{"compound": "In5PAs2Sb2", "space_group": "I-4m2", "system": "(100) surface, 6.6 Å film", "method": "LDA", "E_vac − E_CBM [eV]": 4.58}
{"compound": "CdO", "space_group": "I4/m", "system": "(101) surface, 10.4 Å film", "method": "vdW-DF3-opt2", "E_vac − E_CBM [eV]": 5.11}
{"compound": "CuTa2O6", "space_group": "P-1", "system": "(100) surface, 14.6 Å film", "method": "HSEsol", "remark": "not the ground state", "E_vac − E_CBM [eV]": 4.13}
{"compound": "ordered Mg0.5Zn0.5O(100) slab", "space_group": "Pna2_1, #33", "system": "11.3 Å thick film", "method": "PBEsol", "E_vac − E_CBM [eV]": 3.70}
{"compound": "Ga3Al2As3Sb2(010) slab", "space_group": "Cm, #8", "system": "8.3 Å thick film", "method": "HSE06", "E_vac − E_CBM [eV]": 3.87}
{"compound": "MgZn3SeTe3(010) slab", "space_group": "Cm, #8", "system": "10.7 Å thick film", "method": "HISS", "E_vac − E_CBM [eV]": 3.17}
{"compound": "ordered In0.2Al0.8Sb(100) slab", "space_group": "I-4m2, #119", "system": "4.4 Å thick film", "method": "r²SCAN", "E_vac − E_CBM [eV]": 3.64}
{"compound": "Pb3S2Br2", "space_group": "C2/m", "system": "(110) surface, 8.0 Å film", "method": "HSE06", "E_vac − E_CBM [eV]": 3.15}
{"compound": "Fr2RbNbTe4", "space_group": "I-42m", "system": "(100) surface, 13.8 Å film", "method": "HSE06", "remark": "doubtful: the cells may differ in a second way, such as a distortion that only some of them made, so their differences needn't come from the stated change", "E_vac − E_CBM [eV]": 3.42}
{"compound": "NaIBr3(001) slab", "space_group": "P-1, #2", "system": "16.1 Å thick film", "method": "N12-SX", "E_vac − E_CBM [eV]": 4.40}
{"compound": "Te2Se", "space_group": "P6_3mc, #186", "system": "sheet, 1 layer thick", "method": "r2SCAN+D3(BJ)", "remark": "doubtful", "E_vac − E_CBM [eV]": 4.92}
{"compound": "Zn3Se2Te(010) slab", "space_group": "Cc, #9", "system": "18.4 Å thick film", "method": "r2SCAN+D4", "E_vac − E_CBM [eV]": 3.66}
{"compound": "BaCaPb", "space_group": "P4/nmm", "system": "(101) surface, 4.4 Å film", "method": "HISS", "E_vac − E_CBM [eV]": 2.10}
{"compound": "Sn2SiGe3(100) slab", "space_group": "I-4m2, #119", "system": "8.4 Å thick hydrogen-passivated film", "method": "MGGAC", "E_vac − E_CBM [eV]": 3.51}
{"compound": "ScSe2", "system": "Zr-for-Sc substitution (Zr_Sc) in a sheet, substituted fraction x = 1/12", "method": "HISS", "E_vac − E_CBM [eV]": 4.71}
{"compound": "Sr2SeBr2", "space_group": "R-3m, #166", "system": "sheet, N = 2 layers", "method": "rVV10", "E_vac − E_CBM [eV]": 3.43}
{"compound": "RuPS(100) slab", "space_group": "P2_1/c, #14", "system": "5.3 Å thick film", "method": "HISS+SOC", "E_vac − E_CBM [eV]": 4.83}
{"compound": "Sr2MgSb2(110) slab", "space_group": "Cmc2_1, #36", "system": "9.2 Å thick film", "method": "HSEsol", "E_vac − E_CBM [eV]": 2.16}
{"compound": "PbCdSn2S4", "space_group": "Pm, #6", "system": "sheet, 1 layer thick", "method": "LDA", "remark": "doubtful", "E_vac − E_CBM [eV]": 3.40}
{"compound": "FeSbSe(100) slab", "space_group": "P2_1/c, #14", "system": "11.3 Å thick film", "method": "HISS", "E_vac − E_CBM [eV]": 4.16}
{"compound": "YAgS2(11-20) slab", "space_group": "P3m1, #156", "system": "10.0 Å thick film", "method": "LDA", "E_vac − E_CBM [eV]": 3.28}
{"compound": "InGa4PSb4(11-20) slab", "space_group": "R3m, #160", "system": "4.3 Å thick film", "method": "BLYP", "E_vac − E_CBM [eV]": 3.32}
{"compound": "ScOBr", "system": "Zr substituting for Sc in a sheet, 1 in 8", "method": "HSEsol", "remark": "doubtful", "E_vac − E_CBM [eV]": 3.25}
{"compound": "La2Zr2O5Te2", "space_group": "I4/mmm", "system": "(101) surface, 4.1 Å film", "method": "r²SCAN", "E_vac − E_CBM [eV]": 3.23}